First-principles data

zb-AlN supercell whose cation sublattice is 2.08% calcium and whose anion sublattice is 2.08% oxygen, zero pressure, one Al$_{47}$CaN$_{47}$O SQS by r2SCAN+rVV10 => effective coordination number of O 3.5, mean O bond length 1.910 Å
P21/c-phase Hf$_{0.5}$Zr$_{0.5}$O$_2$ with 3.12% of the cation sites taken by Sc and 1.56% of the anion sites taken by F, zero pressure, one Zr$_{16}$Hf$_{15}$ScO$_{63}$F SQS by r2SCAN+rVV10 => effective coordination number of O 3.5, mean O bond length 2.134 Å, effective coordination number of F 2.9, mean F bond length 2.188 Å
Ba/Mo co-substituted Pca2₁ ZrO$_2$ (Ba on 3.12% of cation sites, Mo on 3.12% of cation sites), zero pressure, one Zr$_{30}$BaMoO$_{64}$ SQS by r2SCAN+rVV10 => effective coordination number of O 3.2, mean O bond length 2.134 Å
cation-deficient wurtzite Zn$_{0.67}$Mg$_{0.33}$O with 2.08% of cation sites vacant to compensate Ga on 4.17% of cation sites, zero pressure, one Zn$_{29}$Mg$_{16}$Ga$_2$O$_{48}$ SQS by r2SCAN+rVV10 => effective coordination number of O 3.9, mean O bond length 1.960 Å
antipolar orthorhombic (Pbca) Hf0.75Zr0.25O2 with Ge on 6.25% of the cation sites, stress-free, one quasi-random Hf23Zr7Ge2O64 cell by r2SCAN+rVV10 => effective coordination number of O 3.4, mean O bond length 2.117 Å
monoclinic (P21/c) HfO2 with La on 6.25% of the cation sites and V on 6.25% of the cation sites, stress-free, one quasi-random Hf28La2V2O64 cell by r2SCAN+rVV10 => effective coordination number of O 3.1, mean O bond length 2.093 Å
tetragonal (P42/nmc) Hf0.5Zr0.5O2 with Al on 6.25% of the cation sites and Cl on 3.12% of the anion sites, stress-free, one quasi-random Hf15Zr15Al2O62Cl2 cell by r2SCAN+rVV10 (remark: the tetragonal cell is distorted, and is tetragonal only on average) => effective coordination number of O 3.0, mean O bond length 2.101 Å, effective coordination number of Cl 3.4, mean Cl bond length 2.524 Å
cation-deficient wurtzite Zn$_{0.67}$Mg$_{0.33}$O with 4.17% of cation sites vacant to compensate Ge on 4.17% of cation sites, zero pressure, one Zn$_{28}$Mg$_{16}$Ge$_2$O$_{48}$ SQS by r2SCAN+rVV10 => effective coordination number of O 3.7, mean O bond length 1.950 Å